DFT results

| Crystal | Space group | System | Method | Substitutional energy [eV] |
|---|---|---|---|---|
| PtPd<sub>3</sub>P | C2/m | substitutional Zn impurity at the Pt site, 1-in-6 replacement | GGA-PBEsol | -0.19 |